Simulation summary

At the r²SCAN level, Pb_Si in alpha-quartz SiO2 (energetically preferred configuration in each charge state) (remark: not checked against measurements) shows an acceptor ionization energy (0/−1) of 3.70 eV, a shift per unit pressure of the (0/-1) defect level measured from the valence band edge, ET − EV of 80 meV/GPa and a pressure dependence of the (0/-1) level depth below EC, d(EC − ET)/dP of 13 meV/GPa.

At the r2SCAN with HSE06 band edges level, Pd_i in MgO (remark: a lower state may be missing; less sure for a partly filled d or f shell; an unsure finite-size correction; the host's gap may be too narrow) shows a triple donor level (+3/+2) above Ev of 0.51 eV and a triple donor level (+3/+2) below Ec of 6.03 eV.

According to HSE, S interstitial within a freestanding 1T-PtS2 monolayer (remark: the defect holds the carrier little better than the perfect sheet does; the same atoms are lower as another defect; such values missed their lab check) has a double donor level (+2/+1) above Ev of -0.26 eV, a double donor level (+2/+1) below Ec of 2.95 eV and an ε(+2/+1) − E_vac of -7.28 eV.

According to HSE, interstitial Al in 3R-MoS2 (R3m) (remark: a charge may not be stable; a lower state may be missing; this method missed its lab check) has a triple donor level (+3/+2) above Ev of 0.18 eV and a triple donor level (+3/+2) below Ec of 1.15 eV.

According to DD-RSH-CAM, Cr on Al's site in GaAl7N8 (Cm) (an ordered alloy, on the 4b site with 4 N neighbours at a mean 1.89 Å) (remark: less sure for a partly filled d or f shell; a charge may not be stable; this method missed its lab check) has a double acceptor level (−1/−2) above Ev of 5.95 eV and a double acceptor level (−1/−2) below Ec of 0.04 eV.

At the HISS level, Se_O in sapphire (Al2O3) (total spin moment of 1 μB in the +3 charge state and 0 μB in the +2 charge state, with a metastable structure in the +3 charge state) (remark: one charge is never the lowest (negative U); this method missed its lab check) shows a triple donor level (+3/+2) above Ev of 1.65 eV and a triple donor level (+3/+2) below Ec of 7.79 eV.

According to HSE, C_O in beta-Ga2O3 (O site with 3 Ga ligands, mean bond length 1.87 Å, net spin moment 0 μB when the charge is +2 and 1 μB when it is +1, metastable geometry at charge +2) (remark: one charge is never the lowest (negative U)) has a double donor level (+2/+1) above Ev of 1.44 eV and a double donor level (+2/+1) below Ec of 2.77 eV.

According to HSE, the nitrogen-on-oxygen substitutional defect in amorphous indium-gallium-zinc oxide (In:Ga:Zn molar ratio of 3:1:2) (at an O site with original In–O bond lengths of 2.08, 2.16, 2.20 and 2.28 Å) (remark: a learned potential made the glass; not checked against measurements, and a related check on crystals missed; one site in one model) has a transition level (+1/−1) above Ev of 1.20 eV.

According to r2SCAN+rVV10, Os on W's site in free-standing monolayer 2H-WSe2 (remark: such values missed their lab check) has a double donor level (+2/+1) above Ev of -0.21 eV, a double donor level (+2/+1) below Ec of 1.91 eV, an ε(+2/+1) − E_vac of -5.55 eV, a donor level (+1/0) above Ev of 0.57 eV, a donor ionization energy (+1/0) of 1.13 eV and an ε(+1/0) − E_vac of -4.77 eV.

According to G₀W₀@r2SCAN + r2SCAN relaxation energies, Zn_Ta in B-Ta2O5 (remark: the host's gap is unsure; the carriers probably lie mostly on the host's atoms; a doubtful quasiparticle; not converged with the cell's size; not checked against measurements) has a transition level (+1/−3) above Ev of 1.40 eV.

According to HSE, Pt_Ga in InGaZnO4 (P2/m, no. 10) (no cation disorder, lowest-energy defect geometry at each charge) (remark: not checked against measurements) has a donor level (+1/0) above Ev of 1.35 eV, a shift per unit pressure of the (+1/0) defect level measured from the valence band edge, ET − EV of -8 meV/GPa and a pressure dependence of the (+1/0) level depth below EC, d(EC − ET)/dP of 31 meV/GPa.

According to HSE, Bi_P in InP (remark: spin-orbit coupling matters here, and is left out; a charge may not be stable) has a donor level (+1/0) above Ev of 0.09 eV and a donor ionization energy (+1/0) of 1.33 eV.

At the DD-RSH-CAM level, B_In in c-In2O3 (substitutional on Wyckoff letter d (multiplicity 24), surrounded by 6 oxygen atoms averaging 2.19 Å away) (remark: a charge may not be stable; the carriers may be the host's own; the host's gap may be too wide) shows a transition level (+4/+3) above Ev of 1.34 eV, a transition level (+4/+3) below Ec of 2.34 eV, a triple donor level (+3/+2) above Ev of 1.41 eV and a triple donor level (+3/+2) below Ec of 2.27 eV.

According to HSE, N on O's site in amorphous In-Ga oxide (In:Ga = 1:2) (at an O site originally bonded to Ga at 1.83 Å, In at 2.06 Å, In at 2.15 Å) (remark: a learned potential made the glass; not checked against measurements, and a related check on crystals missed; one site in one model) has a transition level (+1/−1) above Ev of 1.95 eV.

At the DD-r2SCAN level, Zn_C in cubic diamond (C) (energetically preferred configuration in each charge state) (remark: the spin is unsure) shows an acceptor ionization energy (0/−1) of 2.09 eV, a shift per unit pressure of the (0/-1) defect level measured from the valence band edge, ET − EV of 1 meV/GPa and a pressure dependence of the (0/-1) level depth below EC, d(EC − ET)/dP of 4 meV/GPa.

At the HSE level, Mn on Ge's site in rutile GeO2 (P42/mnm) (in its lowest form at each charge) (remark: not checked against measurements) shows an acceptor ionization energy (0/−1) of 2.50 eV, a shift per unit pressure of the (0/-1) defect level measured from the valence band edge, ET − EV of 39 meV/GPa and a pressure dependence of the (0/-1) level depth below EC, d(EC − ET)/dP of 14 meV/GPa.